Computed values

Q: What does PBEsol ΔSCF on r²SCAN+rVV10 geometries give for an O atom (in C3H9HfNO; bonded to H and Hf) of the adsorbed product of the step (O)2Hf(NEtMe)2* + H2O → (O)2Hf(NEtMe)(OH)* + HNEtMe (earlier: Hf(NEtMe)4 binds at O-H and loses NEtMe as HNEtMe, then the grafted group loses NEtMe as HNEtMe to another O-H) on amorphous SiO2 with a surface OH density of 4.1 nm⁻² (surface coverage 0.69 nm⁻²) (remark: its lab check passed, but had no case like this; one small patch, and a learned potential made the glass; the surface is metastable, as it has a lower form; the product may have lower forms)?
A: The core-level O 1s binding energy (from the vacuum level of the adsorbate-free surface, calibrated to one measured line) is 537.38 eV and the core-level O 1s binding-energy shift (relative to the substrate's own line) is -0.78 eV.